At the PBEsol level, TaCoNi in I4mm shows a density of electronic states g(E) within roughly 0.2 eV on either side of the Fermi level of 0.886 states/eV per atom, an average electron speed at the Fermi level of 2.117 10⁵ m/s, a spin polarisation of the electronic states near the Fermi level of -21.98 %, a Voigt–Reuss–Hill shear modulus of 56.36 GPa, a Young's modulus E in the Hill approximation of 156.6 GPa and an elastic stiffness constant C$_{11}$ of 272.2 GPa.
According to HSE06, Y$_{4}$Ge$_{2}$N in #139 has a density of electronic states g(E) within roughly 0.2 eV on either side of the Fermi level of 0.615 states/eV per atom.
According to PBEsol, a ZrAuGa(010) slab in #62 (8.0 Å thick) has a density of electronic states g(E) within roughly 0.2 eV on either side of the Fermi level of 1.039 states/eV per atom.
At the HSEsol level, a Ti$_{2}$TaMo$_{3}$(11$\bar{2}$0) slab in #156 (9.1 Å thick) shows a density of electronic states g(E) within roughly 0.2 eV on either side of the Fermi level of 0.800 states/eV per atom.
According to AM05, a ZrNi$_{3}$Zn$_{2}$(10$\bar{1}$0) slab in #164 (3.6 Å thick) has a density of electronic states g(E) within roughly 0.2 eV on either side of the Fermi level of 0.458 states/eV per atom.
According to HSE06, a (010) film of Au3In5Sn (about 14 Å thick ({110} on the underlying cubic axes), with Sb for the outermost In) (remark: doubtful) has a density of electronic states g(E) within roughly 0.2 eV on either side of the Fermi level of 0.291 states/eV per atom.
At the HSE06 level, a slab model of the (110) surface of HfPd$_{2}$Sn (ca. 9 Å thick, outermost hafnium exchanged for magnesium) shows a density of electronic states g(E) within roughly 0.2 eV on either side of the Fermi level of 0.407 states/eV per atom.
At the r²SCAN+rVV10 level, VRh$_{3}$ in #194 shows a density of electronic states g(E) within roughly 0.2 eV on either side of the Fermi level of 0.601 states/eV per atom.
At the HSEsol level, a Ba$_{2}$Au(100) slab in #140 (3.9 Å thick) shows a density of electronic states g(E) within roughly 0.2 eV on either side of the Fermi level of 0.687 states/eV per atom.
According to PBEsol, a WMoSi$_{2}$(110) slab in #99 (11.2 Å thick) has a density of electronic states g(E) within roughly 0.2 eV on either side of the Fermi level of 0.501 states/eV per atom.
According to optB88-vdW, an YZnSn$_{2}$(100) slab in #129 (8.6 Å thick) has a density of electronic states g(E) within roughly 0.2 eV on either side of the Fermi level of 0.458 states/eV per atom.
According to r2SCAN, SmNi2Ge2(100) in I4/mmm (4.1 Å thick film) has a density of electronic states g(E) within roughly 0.2 eV on either side of the Fermi level of 1.073 states/eV per atom, a spin polarisation of the electronic states near the Fermi level of 48.60 % and a maximum site-projected spin moment of 5.384 μ_B.